DFT results

Compound & Symmetry & Functional & Result \\
\hline
TaMoPt6 & P-6m2 & PBEsol & lowest optical phonon at the zone centre (negative if imaginary) 79.07 cm⁻¹; resistivity from phonons at 300 K (in the basal plane) 21.66 μΩ cm; resistivity from phonons at 300 K (along c) 63.34 μΩ cm; electron-phonon coupling constant λ 0.312; electrons' mean free path at 300 K 7.214 nm \\
Ti3Ru & Immm & PBEsol+DMFT & largest lasting moment of a d shell in the paramagnet 0.154 μB; largest instantaneous moment of a d shell 1.646 μB; mass enhancement of the quasiparticles 1.189 \\
Mg4Se3O & P-43m & r²SCAN0 & volume 21.3 Å³ per atom \\
Ta2Au2In intermetallic & I4/mmm & PBEsol & volume 18.4 Å³ per atom \\